Calculated properties

[LAK on r2SCAN geometries] amorphous In-Ga-Zn oxide (In:Ga:Zn = 3:1:1), In atom (neighbours O at 2.06, 2.08, 2.16, 2.18 and 2.25 Å; nearest metal In at 3.09 Å; 2.36 Å from the defect) at an O vacancy (charge +1; the missing O was bonded to 2 In, 1 Ga and 1 Zn; nearest metals Ga at 1.9 Å, In at 2.4 Å, In at 2.5 Å, Zn at 2.5 Å and In at 3.6 Å) (remark: not checked against measurements; a learned potential made the glass; it may ionize in a larger cell; the isotropic part lacks core polarization; this form is never the stable one in HSE06): ¹¹⁵In Fermi contact hyperfine coupling = 238 MHz, ¹¹⁵In hyperfine interaction along the principal axis of weakest coupling = 228 MHz, ¹¹⁵In hyperfine coupling tensor principal component (intermediate in magnitude) = 228 MHz, principal hyperfine parameter A_ii of ¹¹⁵In (largest in magnitude) = 257 MHz
[LAK on r2SCAN geometries] amorphous InGaZnO4 of low density (5.24 g/cm³), In atom (neighbours O at 2.09, 2.12, 2.12, 2.29 and 2.34 Å; nearest metal Zn at 3.10 Å; 2.35 Å from the defect) at an O vacancy (charge +1; the missing O was bonded to 2 In, 1 Ga and 1 Zn; nearest metals Ga at 1.8 Å, Zn at 2.3 Å, In at 2.4 Å, In at 3.1 Å and Ga at 3.7 Å) (remark: not checked against measurements; a learned potential made the glass; the isotropic part lacks core polarization; this form is never the stable one in HSE06): ¹¹⁵In Fermi contact hyperfine coupling = 160 MHz, ¹¹⁵In hyperfine interaction along the principal axis of weakest coupling = 154 MHz, ¹¹⁵In hyperfine coupling tensor principal component (intermediate in magnitude) = 158 MHz, principal hyperfine parameter A_ii of ¹¹⁵In (largest in magnitude) = 168 MHz
[r²SCAN] In-Ga-Zn oxide (amorphous, 3:1:2 metal atomic ratio), In atom (neighbours O at 2.04, 2.08, 2.08 and 2.14 Å; nearest metal In at 3.24 Å; 4.4 Å from the defect) at an O vacancy (charge +1; the missing O was bonded to 1 In, 1 Ga and 2 Zn; nearest metals In at 1.8 Å, Zn at 2.2 Å, Zn at 2.6 Å, Ga at 3.0 Å and Ga at 3.6 Å) (remark: not checked against measurements; a learned potential made the glass; this method's Ga and In couplings were 30 to 70% too small in two measured radicals; the isotropic part lacks core polarization; this form is never the stable one in HSE06): ¹¹⁵In Fermi contact hyperfine coupling = 76.7 MHz, ¹¹⁵In hyperfine interaction along the principal axis of weakest coupling = 74.7 MHz, ¹¹⁵In hyperfine coupling tensor principal component (intermediate in magnitude) = 75.2 MHz, principal hyperfine parameter A_ii of ¹¹⁵In (largest in magnitude) = 80.1 MHz
[HSE06 on r2SCAN geometries] amorphous ternary oxide containing indium and zinc in a mole ratio of 1 to 1, In atom (neighbours O at 2.10, 2.11, 2.12, 2.13 and 2.16 Å; H at 2.09 Å; nearest metal Zn at 3.10 Å; 2.09 Å from the defect) at interstitial H (charge 0; as H on metal; nearest metals Zn at 1.7 Å, In at 2.1 Å, Zn at 2.4 Å, Zn at 2.9 Å and In at 3.0 Å) (remark: a learned potential made the glass; the structure isn't a minimum in HSE06; this method's Ga and In couplings were 30 to 70% too small in two measured radicals; the isotropic part lacks core polarization; this form is never the stable one in HSE06): ¹¹⁵In Fermi contact hyperfine coupling = -239 MHz, ¹¹⁵In hyperfine interaction along the principal axis of weakest coupling = -211 MHz, ¹¹⁵In hyperfine coupling tensor principal component (intermediate in magnitude) = -252 MHz, principal hyperfine parameter A_ii of ¹¹⁵In (largest in magnitude) = -254 MHz
[HSE06 on r2SCAN geometries] amorphous ternary oxide containing indium and zinc in a mole ratio of 1 to 5, In atom (neighbours O at 2.06, 2.19, 2.21 and 2.28 Å; nearest metal Zn at 2.79 Å; 1.96 Å from the defect) with the most spin in its sphere at an O vacancy (charge +1; the missing O was bonded to 2 In and 2 Zn; nearest metals In at 2.0 Å, Zn at 2.1 Å, In at 2.5 Å, Zn at 2.6 Å and Zn at 3.4 Å) (remark: not checked against measurements; a learned potential made the glass; it may ionize in a larger cell; this method's Ga and In couplings were 30 to 70% too small in two measured radicals; the isotropic part lacks core polarization; this form is never the stable one in HSE06): ¹¹⁵In Fermi contact hyperfine coupling = 4145 MHz, ¹¹⁵In hyperfine interaction along the principal axis of weakest coupling = 4063 MHz, ¹¹⁵In hyperfine coupling tensor principal component (intermediate in magnitude) = 4068 MHz, principal hyperfine parameter A_ii of ¹¹⁵In (largest in magnitude) = 4305 MHz
[HSE06 on r2SCAN geometries] amorphous In-Ga-Zn oxide (In:Ga:Zn = 4:1:1), In atom (neighbours O at 2.10, 2.16, 2.18, 2.21 and 2.48 Å; nearest metal Zn at 3.11 Å; 5.29 Å from the defect) at an O vacancy holding one H (charge 0; as H on metal; the missing O was bonded to 2 In, 1 Ga and 1 Zn; nearest metals Zn at 2.0 Å, In at 2.3 Å, In at 2.3 Å, Ga at 2.3 Å and Ga at 3.3 Å) (remark: not checked against measurements; a learned potential made the glass; it may ionize in a larger cell; this method's Ga and In couplings were 30 to 70% too small in two measured radicals; the isotropic part lacks core polarization; this form is never the stable one in HSE06): ¹¹⁵In Fermi contact hyperfine coupling = 1130 MHz, ¹¹⁵In hyperfine interaction along the principal axis of weakest coupling = 1094 MHz, ¹¹⁵In hyperfine coupling tensor principal component (intermediate in magnitude) = 1097 MHz, principal hyperfine parameter A_ii of ¹¹⁵In (largest in magnitude) = 1200 MHz
[HSE06 on r2SCAN geometries] In-Ga-Zn oxide (amorphous, 2:1:1 metal atomic ratio), In atom (neighbours O at 2.00, 2.07, 2.12, 2.16 and 2.39 Å; nearest metal In at 3.19 Å; 2.89 Å from the defect) at interstitial H (charge 0; as H on metal; nearest metals Ga at 1.9 Å, Zn at 2.6 Å, Ga at 2.7 Å, Ga at 2.8 Å and In at 2.9 Å) (remark: a learned potential made the glass; this method's Ga and In couplings were 30 to 70% too small in two measured radicals; the isotropic part lacks core polarization; this form is never the stable one in HSE06): ¹¹⁵In Fermi contact hyperfine coupling = -30.5 MHz, ¹¹⁵In hyperfine interaction along the principal axis of weakest coupling = -30.0 MHz, ¹¹⁵In hyperfine coupling tensor principal component (intermediate in magnitude) = -30.6 MHz, principal hyperfine parameter A_ii of ¹¹⁵In (largest in magnitude) = -31.0 MHz
[LAK on r2SCAN geometries] amorphous ternary oxide containing indium and gallium in a mole ratio of 1 to 1, In atom (neighbours O at 2.03, 2.08, 2.09, 2.20 and 2.30 Å; nearest metal Ga at 3.22 Å; 5.12 Å from the defect) at an O vacancy (charge +1; the missing O was bonded to 3 Ga; nearest metals Ga at 1.8 Å, Ga at 2.0 Å, Ga at 2.5 Å, In at 3.4 Å and Ga at 3.9 Å) (remark: not checked against measurements; a learned potential made the glass; it may ionize in a larger cell; the isotropic part lacks core polarization; this form is never the stable one in HSE06): ¹¹⁵In Fermi contact hyperfine coupling = 235 MHz, ¹¹⁵In hyperfine interaction along the principal axis of weakest coupling = 231 MHz, ¹¹⁵In hyperfine coupling tensor principal component (intermediate in magnitude) = 232 MHz, principal hyperfine parameter A_ii of ¹¹⁵In (largest in magnitude) = 243 MHz
[LAK on r2SCAN geometries] In-Ga-Zn oxide (amorphous, 1:1:4 metal atomic ratio), In atom (neighbours O at 2.10, 2.11, 2.16, 2.24 and 2.25 Å; nearest metal Zn at 3.12 Å; 4.42 Å from the defect) at an O vacancy (charge +1; the missing O was bonded to 2 Ga and 2 Zn; nearest metals Ga at 1.8 Å, Ga at 1.9 Å, Zn at 2.5 Å, Zn at 2.7 Å and Zn at 3.3 Å) (remark: not checked against measurements; a learned potential made the glass; it may ionize in a larger cell; the isotropic part lacks core polarization; this form is never the stable one in HSE06): ¹¹⁵In Fermi contact hyperfine coupling = 288 MHz, ¹¹⁵In hyperfine interaction along the principal axis of weakest coupling = 282 MHz, ¹¹⁵In hyperfine coupling tensor principal component (intermediate in magnitude) = 282 MHz, principal hyperfine parameter A_ii of ¹¹⁵In (largest in magnitude) = 302 MHz
[LAK on r2SCAN geometries] In-Ga-Zn oxide (amorphous, 2:1:3 metal atomic ratio), In atom (neighbours O at 2.08, 2.12, 2.15, 2.22 and 2.23 Å; nearest metal Ga at 3.13 Å; 4.61 Å from the defect) at an O vacancy (charge +1; the missing O was bonded to 1 Ga and 2 Zn; nearest metals Ga at 1.7 Å, Zn at 2.0 Å, Zn at 2.1 Å, Zn at 3.0 Å and Ga at 3.5 Å) (remark: not checked against measurements; a learned potential made the glass; the isotropic part lacks core polarization; this form is never the stable one in HSE06): ¹¹⁵In Fermi contact hyperfine coupling = 66.1 MHz, ¹¹⁵In hyperfine interaction along the principal axis of weakest coupling = 63.4 MHz, ¹¹⁵In hyperfine coupling tensor principal component (intermediate in magnitude) = 64.0 MHz, principal hyperfine parameter A_ii of ¹¹⁵In (largest in magnitude) = 70.8 MHz
[HSE06 on r2SCAN geometries] In-Ga-Zn oxide (amorphous, 3:2:1 metal atomic ratio), In atom (neighbours O at 2.04, 2.07, 2.07 and 2.08 Å; nearest metal Ga at 3.34 Å; 4.24 Å from the defect) at an O vacancy holding one H (charge 0; as H on metal; the missing O was bonded to 3 In; nearest metals In at 2.0 Å, In at 2.3 Å, In at 2.5 Å, In at 3.0 Å and In at 3.5 Å) (remark: not checked against measurements; a learned potential made the glass; it may ionize in a larger cell; this method's Ga and In couplings were 30 to 70% too small in two measured radicals; the isotropic part lacks core polarization; this form is never the stable one in HSE06): ¹¹⁵In Fermi contact hyperfine coupling = 65.9 MHz, ¹¹⁵In hyperfine interaction along the principal axis of weakest coupling = 65.4 MHz, ¹¹⁵In hyperfine coupling tensor principal component (intermediate in magnitude) = 65.7 MHz, principal hyperfine parameter A_ii of ¹¹⁵In (largest in magnitude) = 66.8 MHz
[r²SCAN] amorphous In-Ga-Zn oxide (In:Ga:Zn = 1:3:2), In atom (neighbours O at 2.10, 2.12, 2.14, 2.16, 2.20 and 2.48 Å; nearest metal Ga at 2.93 Å; 4.51 Å from the defect) at an O vacancy (charge +1; the missing O was bonded to 1 Ga and 3 Zn; nearest metals Zn at 1.4 Å, Ga at 1.6 Å, Ga at 3.2 Å, Zn at 3.2 Å and Ga at 3.6 Å) (remark: not checked against measurements; a learned potential made the glass; this method's Ga and In couplings were 30 to 70% too small in two measured radicals; the isotropic part lacks core polarization; this form is never the stable one in HSE06): ¹¹⁵In Fermi contact hyperfine coupling = 19.2 MHz, ¹¹⁵In hyperfine interaction along the principal axis of weakest coupling = 18.7 MHz, ¹¹⁵In hyperfine coupling tensor principal component (intermediate in magnitude) = 18.8 MHz, principal hyperfine parameter A_ii of ¹¹⁵In (largest in magnitude) = 20.1 MHz
[LAK on r2SCAN geometries] amorphous ternary oxide containing indium and zinc in a mole ratio of 1 to 2, In atom (neighbours O at 2.07, 2.08, 2.11, 2.16 and 2.16 Å; nearest metal Zn at 3.03 Å; 4.54 Å from the defect) at interstitial H (charge 0; as H on metal; nearest metals Zn at 1.7 Å, Zn at 1.8 Å, Zn at 2.9 Å, In at 3.1 Å and Zn at 3.2 Å) (remark: a learned potential made the glass; the isotropic part lacks core polarization; this form is never the stable one in HSE06): ¹¹⁵In Fermi contact hyperfine coupling = -39.3 MHz, ¹¹⁵In hyperfine interaction along the principal axis of weakest coupling = -36.6 MHz, ¹¹⁵In hyperfine coupling tensor principal component (intermediate in magnitude) = -39.4 MHz, principal hyperfine parameter A_ii of ¹¹⁵In (largest in magnitude) = -41.8 MHz
[LAK on r2SCAN geometries] In-Ga-Zn oxide (amorphous, 5:1:6 metal atomic ratio), In atom (neighbours O at 2.04, 2.05, 2.16, 2.33, 2.40 and 2.56 Å; nearest metal Ga at 2.96 Å; 2.49 Å from the defect) at interstitial H (charge 0; as H on metal; nearest metals Zn at 1.7 Å, In at 2.3 Å, In at 2.5 Å, In at 3.1 Å and Zn at 3.2 Å) (remark: a learned potential made the glass; the structure isn't a minimum in HSE06; the isotropic part lacks core polarization; this form is never the stable one in HSE06): ¹¹⁵In Fermi contact hyperfine coupling = -71.3 MHz, ¹¹⁵In hyperfine interaction along the principal axis of weakest coupling = -70.0 MHz, ¹¹⁵In hyperfine coupling tensor principal component (intermediate in magnitude) = -71.1 MHz, principal hyperfine parameter A_ii of ¹¹⁵In (largest in magnitude) = -72.8 MHz
[LAK on r2SCAN geometries] amorphous ternary oxide containing indium and gallium in a mole ratio of 3 to 1, In atom (neighbours O at 2.04, 2.04, 2.06 and 2.20 Å; nearest metal Ga at 3.20 Å; 2.06 Å from the defect) at an O vacancy (charge +1; the missing O was bonded to 3 In and 1 Ga; nearest metals Ga at 1.9 Å, In at 2.1 Å, In at 2.4 Å, In at 2.5 Å and In at 3.7 Å) (remark: not checked against measurements; a learned potential made the glass; the isotropic part lacks core polarization; this form is never the stable one in HSE06): ¹¹⁵In Fermi contact hyperfine coupling = 354 MHz, ¹¹⁵In hyperfine interaction along the principal axis of weakest coupling = 321 MHz, ¹¹⁵In hyperfine coupling tensor principal component (intermediate in magnitude) = 323 MHz, principal hyperfine parameter A_ii of ¹¹⁵In (largest in magnitude) = 417 MHz
[r²SCAN] amorphous In-Ga-Zn oxide (In:Ga:Zn = 1:1:2), In atom (neighbours O at 2.06, 2.10, 2.12, 2.27, 2.32 and 2.58 Å; nearest metal Zn at 2.97 Å; 3.65 Å from the defect) at interstitial H (charge 0; as H on metal; nearest metals Zn at 1.8 Å, Zn at 1.8 Å, Ga at 2.5 Å, Zn at 2.9 Å and Zn at 3.0 Å) (remark: a learned potential made the glass; the structure isn't a minimum in HSE06; this method's Ga and In couplings were 30 to 70% too small in two measured radicals; the isotropic part lacks core polarization; this form is never the stable one in HSE06): ¹¹⁵In Fermi contact hyperfine coupling = -14.4 MHz, ¹¹⁵In hyperfine interaction along the principal axis of weakest coupling = -14.0 MHz, ¹¹⁵In hyperfine coupling tensor principal component (intermediate in magnitude) = -14.4 MHz, principal hyperfine parameter A_ii of ¹¹⁵In (largest in magnitude) = -14.8 MHz
[r²SCAN] In-Ga-Zn oxide (amorphous, 5:1:3 metal atomic ratio), In atom (neighbours O at 2.09, 2.13, 2.15, 2.24 and 2.25 Å; nearest metal Zn at 3.22 Å; 2.18 Å from the defect) at an O vacancy (charge +1; the missing O was bonded to 2 In and 2 Zn; nearest metals Zn at 1.7 Å, In at 2.1 Å, In at 2.2 Å, Zn at 2.9 Å and Zn at 3.4 Å) (remark: not checked against measurements; a learned potential made the glass; the structure isn't a minimum in HSE06; it may ionize in a larger cell; this method's Ga and In couplings were 30 to 70% too small in two measured radicals; the isotropic part lacks core polarization; this form is never the stable one in HSE06): ¹¹⁵In Fermi contact hyperfine coupling = 216 MHz, ¹¹⁵In hyperfine interaction along the principal axis of weakest coupling = 198 MHz, ¹¹⁵In hyperfine coupling tensor principal component (intermediate in magnitude) = 200 MHz, principal hyperfine parameter A_ii of ¹¹⁵In (largest in magnitude) = 250 MHz
[HSE06 on r2SCAN geometries] In-Ga-Zn oxide (amorphous, 1:2:1 metal atomic ratio), In atom (neighbours O at 2.11, 2.19, 2.19, 2.26, 2.29 and 2.35 Å; nearest metal Ga at 3.12 Å; 4.2 Å from the defect) at an O vacancy holding one H (charge 0; as H on metal; the missing O was bonded to 1 In and 2 Ga; nearest metals In at 1.7 Å, Ga at 1.8 Å, In at 2.7 Å, Ga at 2.8 Å and Ga at 3.3 Å) (remark: not checked against measurements; a learned potential made the glass; it may ionize in a larger cell; this method's Ga and In couplings were 30 to 70% too small in two measured radicals; the isotropic part lacks core polarization; this form is never the stable one in HSE06): ¹¹⁵In Fermi contact hyperfine coupling = 136 MHz, ¹¹⁵In hyperfine interaction along the principal axis of weakest coupling = 133 MHz, ¹¹⁵In hyperfine coupling tensor principal component (intermediate in magnitude) = 134 MHz, principal hyperfine parameter A_ii of ¹¹⁵In (largest in magnitude) = 142 MHz
[r²SCAN] amorphous ternary oxide containing indium and gallium in a mole ratio of 1 to 5, In atom (neighbours O at 2.08, 2.11, 2.11, 2.11 and 2.35 Å; nearest metal Ga at 3.17 Å; 2.85 Å from the defect) at an O vacancy holding two H (charge +1; as two H on metals; the missing O was bonded to 1 In and 3 Ga; nearest metals Ga at 2.1 Å, Ga at 2.3 Å, In at 2.3 Å, Ga at 2.9 Å and In at 3.6 Å) (remark: a learned potential made the glass; the structure isn't a minimum in HSE06; this method's Ga and In couplings were 30 to 70% too small in two measured radicals; the isotropic part lacks core polarization; this form is never the stable one in HSE06): ¹¹⁵In Fermi contact hyperfine coupling = -51.5 MHz, ¹¹⁵In hyperfine interaction along the principal axis of weakest coupling = -50.5 MHz, ¹¹⁵In hyperfine coupling tensor principal component (intermediate in magnitude) = -50.9 MHz, principal hyperfine parameter A_ii of ¹¹⁵In (largest in magnitude) = -53.2 MHz
[r²SCAN] amorphous ternary oxide containing indium and gallium in a mole ratio of 1 to 2, In atom (neighbours O at 2.07, 2.15, 2.19, 2.20, 2.32 and 2.45 Å; nearest metal Ga at 3.00 Å; 4.17 Å from the defect) at an O vacancy (charge +1; the missing O was bonded to 1 In and 3 Ga; nearest metals Ga at 2.1 Å, In at 2.1 Å, Ga at 2.2 Å, Ga at 2.4 Å and Ga at 3.2 Å) (remark: not checked against measurements; a learned potential made the glass; it may ionize in a larger cell; this method's Ga and In couplings were 30 to 70% too small in two measured radicals; the isotropic part lacks core polarization; this form is never the stable one in HSE06): ¹¹⁵In Fermi contact hyperfine coupling = 94.3 MHz, ¹¹⁵In hyperfine interaction along the principal axis of weakest coupling = 92.5 MHz, ¹¹⁵In hyperfine coupling tensor principal component (intermediate in magnitude) = 92.8 MHz, principal hyperfine parameter A_ii of ¹¹⁵In (largest in magnitude) = 97.6 MHz
[HSE06 on r2SCAN geometries] amorphous In-Ga-Zn oxide (In:Ga:Zn = 4:2:3), In atom (neighbours O at 2.05, 2.10, 2.14, 2.14 and 2.29 Å; nearest metal Ga at 2.95 Å; 4.74 Å from the defect) at an O vacancy (charge +1; the missing O was bonded to 1 In, 1 Ga and 2 Zn; nearest metals Ga at 1.7 Å, Zn at 2.1 Å, Zn at 2.2 Å, In at 2.4 Å and Zn at 3.5 Å) (remark: not checked against measurements; a learned potential made the glass; this method's Ga and In couplings were 30 to 70% too small in two measured radicals; the isotropic part lacks core polarization; this form is never the stable one in HSE06): ¹¹⁵In Fermi contact hyperfine coupling = 106 MHz, ¹¹⁵In hyperfine interaction along the principal axis of weakest coupling = 103 MHz, ¹¹⁵In hyperfine coupling tensor principal component (intermediate in magnitude) = 103 MHz, principal hyperfine parameter A_ii of ¹¹⁵In (largest in magnitude) = 112 MHz
[r²SCAN] amorphous In-Ga-Zn oxide (In:Ga:Zn = 1:4:1), In atom (neighbours O at 2.07, 2.12, 2.15, 2.16 and 2.26 Å; nearest metal Zn at 3.14 Å; 6.0 Å from the defect) at an O vacancy holding one H (charge 0; as H on metal; the missing O was bonded to 1 In, 2 Ga and 1 Zn; nearest metals Ga at 1.8 Å, Zn at 2.1 Å, In at 2.3 Å, Ga at 2.5 Å and Ga at 3.5 Å) (remark: not checked against measurements; a learned potential made the glass; it may ionize in a larger cell; this method's Ga and In couplings were 30 to 70% too small in two measured radicals; the isotropic part lacks core polarization; this form is never the stable one in HSE06): ¹¹⁵In Fermi contact hyperfine coupling = 105 MHz, ¹¹⁵In hyperfine interaction along the principal axis of weakest coupling = 105 MHz, ¹¹⁵In hyperfine coupling tensor principal component (intermediate in magnitude) = 105 MHz, principal hyperfine parameter A_ii of ¹¹⁵In (largest in magnitude) = 106 MHz
[r²SCAN] amorphous In₂O₃, In atom (neighbours O at 2.11, 2.12, 2.12, 2.14 and 2.33 Å; nearest metal In at 3.19 Å; 3.94 Å from the defect) at an O vacancy holding one H (charge 0; as H on metal; the missing O was bonded to 3 In; nearest metals In at 2.1 Å, In at 2.5 Å, In at 2.5 Å, In at 3.3 Å and In at 3.6 Å) (remark: not checked against measurements; a learned potential made the glass; it may ionize in a larger cell; this method's Ga and In couplings were 30 to 70% too small in two measured radicals; the isotropic part lacks core polarization; this form is never the stable one in HSE06): ¹¹⁵In Fermi contact hyperfine coupling = 64.3 MHz, ¹¹⁵In hyperfine interaction along the principal axis of weakest coupling = 54.6 MHz, ¹¹⁵In hyperfine coupling tensor principal component (intermediate in magnitude) = 56.0 MHz, principal hyperfine parameter A_ii of ¹¹⁵In (largest in magnitude) = 82.3 MHz
[HSE06 on r2SCAN geometries] In-Ga-Zn oxide (amorphous, 1:3:6 metal atomic ratio), In atom (neighbours O at 2.06, 2.10, 2.11, 2.27 and 2.27 Å; nearest metal Zn at 3.03 Å; 2.48 Å from the defect) at an O vacancy (charge +1; the missing O was bonded to 3 In and 1 Zn; nearest metals In at 2.3 Å, Zn at 2.5 Å, In at 2.5 Å, In at 2.6 Å and In at 3.0 Å) (remark: not checked against measurements; a learned potential made the glass; it may ionize in a larger cell; this method's Ga and In couplings were 30 to 70% too small in two measured radicals; the isotropic part lacks core polarization; this form is never the stable one in HSE06): ¹¹⁵In Fermi contact hyperfine coupling = 121 MHz, ¹¹⁵In hyperfine interaction along the principal axis of weakest coupling = 119 MHz, ¹¹⁵In hyperfine coupling tensor principal component (intermediate in magnitude) = 120 MHz, principal hyperfine parameter A_ii of ¹¹⁵In (largest in magnitude) = 125 MHz